DFT results

## Cs4Mg3H10 [Cmce, no. 64], Al at the Mg position, 4a site (0, 0, 0), in equilibrium with the host's decomposition products
r²SCAN with HSE06 band edges results
remark: further charges may be stable
formation energy (charge +1, Fermi level at VBM): -2.33 eV
formation energy (charge -1, Fermi level at VBM): 5.93 eV

## Y2ScN3 [P-3m1], C on N's site, site 2d at 1/3 2/3 0.85
r²SCAN with HSE06 band edges results
no-phonon line energy for hole trapping by the defect in charge state -1: 0.62 eV
structural relaxation energy after a defect of charge -1 captures a hole: 0.34 eV
⟨ħω⟩ (h⁺ capture, initial q = -1): 49 meV
lower limit of the Huang-Rhys parameter for hole capture at q = -1: 6.9
classical barrier ΔEb for non-radiative hole capture in the -1 charge state: 0.06 eV

## HfZrO4 [Pc], vacancy of Hf next to a vacancy of O, an ordered alloy
HSE06 results
remark: the host may rearrange around v_Hf–v_O(0)
spin magnetic moment in the 0 charge state: 0 μB

## β-gallia, interstitial Ge (Ge_i) diffusion, 4+ charge state
HSE06 results
remark: In r2SCAN a form with the displaced host atom further from the guest, or the host further rearranged, lies up to 0.1 eV below the lowest compact form; r2SCAN's value in the smaller cell, where this and the later corrections are taken, differs from the larger cell's by 0.27 eV; this method missed its lab check
migration energy along the [0 0 1] direction: 0.88 eV

## BaMg12 (100) [I4/mmm, no. 139], BaMg4 termination above Mg
r2SCAN results
workfunction: 3.33 eV

## ordered Hf0.25Ti0.75O2 [P-1, no. 2], Ti interstitial
r²SCAN with HSE06 band edges results
remark: further charges may be stable
transition level (4+/3+) above Ev: 2.40 eV
transition level (4+/3+) below Ec: 1.66 eV
triple donor level (3+/2+) above Ev: 3.06 eV
triple donor level (3+/2+) below Ec: 1.00 eV

## ScRe2 (10-10) [P63/mmc, no. 194], Sc2Re termination above 2 Re
r2SCAN results
shift of the outer Sc atoms toward the vacuum, relative to the slab midplane: -0.08 angstrom
shift of the outer Re atoms toward the vacuum, relative to the slab midplane: -0.23 angstrom

## Y3BiO7 [P-1], interstitial Y
r²SCAN with HSE06 band edges results
remark: further charges may be stable
transition level (3+/+) above Ev: 1.55 eV
transition level (3+/+) below Ec: 1.50 eV

## Bi3(TeO6)(BO3) [P63, no. 173], (10-10) face, 2 O termination above O, from the bulk band edges
HSE06 results
E_vac − E_VBM: 7.40 eV

## RuSi4P4 [P1, no. 1], Se at the P position, position 1a, x/a = 0.34, y/b = 0.23, z/c = 0.76
HSE06 results
transition level (+/-) above Ev: 1.87 eV
transition level (+/-) below Ec: 0.37 eV

## Cu2HgSnS4 [I-42m, no. 121], Al at the Sn position
r²SCAN with HSE06 band edges results
acceptor level (0/-) above Ev: 0.03 eV
acceptor level (0/-) below Ec: 0.66 eV

## alpha-Ga4GeO8, Sb at the Ge position
HSE06 results
remark: further charges may be stable
donor level (+/0) above Ev: 4.24 eV
donor level (+/0) below Ec: 0.04 eV

## germanium-I, substitutional Sn dopant next to F at an interstitial site
HSE06 results
transition level (+/-) above Ev: 0.06 eV
transition level (+/-) below Ec: 0.68 eV

## BaAlNbO5 [C2/c, no. 15], vacancy on the Ba sublattice
r²SCAN with HSE06 band edges results
number of singly occupied orbitals in the +1 charge state: 1
number of singly occupied orbitals in the 0 charge state: 0.00
number of singly occupied orbitals in the -1 charge state: 1
number of singly occupied orbitals in the -2 charge state: 0.00

## Ag3HfF7 [Cm], Ag vacancy, site 4b at 0.01 0.21 0.6
r²SCAN with HSE06 band edges results
remark: further charges may be stable
number of singly occupied orbitals in the 0 charge state: 1
number of singly occupied orbitals in the -1 charge state: 0.00

## K2SnBr6 [P4/mnc], (201) surface, ending in half a plane of Br over half a plane of Br, half a plane of K2Br2, half a plane of Br, Sn, half a plane of Br and K2Br2
r²SCAN+rVV10 results
filled surface-state position with respect to the VB maximum: 0.27 eV
tensile surface stress τ averaged over in-plane directions: 0.0 N/m

## cubic CaAuBi, dilute solid solution of aluminum
r²SCAN+rVV10 results
remark: it replaces Bi; with a chemical potential of -0.56 eV for the replaced atom
enthalpy of dissolution of the solute from its elemental form: -0.26 eV

## delafossite copper(I) aluminate [R-3m, no. 166], Cu interstitial, optimal growth conditions for forming the defect
r²SCAN with HSE06 band edges results
defect formation energy at mid-gap: 3.64 eV

## UH2Br [R-3m]
r²SCAN+rVV10 results
NN U–H separation: 2.24 angstrom
NN H–Br separation: 2.98 angstrom

## Ga7BN8 [Cm, no. 8], Ga-on-N antisite defect, 4b site (0.08, 0.28, 0.53)
HSE06 results
remark: further charges may be stable
donor level (+/0) above Ev: 2.30 eV
donor level (+/0) below Ec: 1.12 eV
acceptor level (0/-) above Ev: 2.96 eV
acceptor level (0/-) below Ec: 0.47 eV

## Hf2Pd2AlSb [I-42d, no. 122], self-localized hole
r2SCAN results
remark: no self-trapped carrier was found
E_trap: 0.00 eV

## Cr5Ge3 (110) [I4/mcm, no. 140], 2 Ge termination above Cr2Ge
r2SCAN results
workfunction: 4.80 eV

## CuIr2O6 (100) [P42/mnm, no. 136], 2 O (out of 3 O) termination above O (out of 3 O) and CuIr2
r2SCAN results
magnetic moment within the atomic spheres of the uppermost Cu atoms: 0.14 μB

## cotunnite hafnium dioxide, vanadium at the Hf position
HSE06 results
donor level (+/0) above Ev: 1.01 eV
donor level (+/0) below Ec: 3.97 eV
acceptor level (0/-) above Ev: 1.87 eV
acceptor level (0/-) below Ec: 3.11 eV
double acceptor level (-/2-) above Ev: 4.21 eV
double acceptor level (-/2-) below Ec: 0.77 eV

## AgCuInGaTe4 [I-4, no. 82], Sn at the In position
r²SCAN+rVV10 with HSE06 band edges results
no-phonon line energy for hole trapping by the defect in charge state 0: 0.68 eV
structural relaxation energy after a defect of charge 0 captures a hole: 0.15 eV
⟨ħω⟩ (h⁺ capture, initial q = 0): 15 meV
lower limit of the Huang-Rhys parameter for hole capture at q = 0: 10.0
classical barrier ΔEb for non-radiative hole capture in the 0 charge state: 0.45 eV
luminescence band maximum for radiative capture of a hole by the defect with charge 0: 0.52 eV

## CaV0.75Zr0.25O3 [Pnma, no. 62], random mixed crystal
r²SCAN+U results
volume per atom: 11.3 Å3/atom

## potassium palladium(II) chloride (110) [P4/mmm, no. 123], a half-occupied layer of K termination above Cl, from the bulk band edges
HSE06 results
E_vac − E_VBM: 5.78 eV

## wurtzite GaN [P63mc], Sc on Ga's site next to Zn on Ga's site
r2SCAN results
association energy for (Sc_Ga-Zn_Ga)[0] from Sc_Ga[0] + Zn_Ga[0] (energy released on pairing): 0.01 eV
association energy for (Sc_Ga-Zn_Ga)[-] from Sc_Ga[0] + Zn_Ga[-] (energy released on pairing): 0.04 eV

## La2N2Se (31-1) [C2/c, no. 15], N termination above La
r2SCAN results
tensile surface stress τ averaged over in-plane directions: 1.3 N/m

## ordered AlSb0.75As0.25 [P-43m, no. 215], O at the As position, optimal growth conditions for forming the defect
r²SCAN+rVV10 with HSE06 band edges results
remark: further charges may be stable
formation energy (charge +1, Fermi level at VBM): 2.62 eV
formation energy (charge 0, Fermi level at VBM): 3.41 eV
formation energy (charge -1, Fermi level at VBM): 4.10 eV

## Sn5W8O22 [P63/m, no. 176]
r2SCAN results
E_f: -1.97 eV per atom

## Gd2GeO5 (10-1) [P21/c, no. 14], O termination above O and O, from the bulk band edges
HSE06 results
EA: 1.78 eV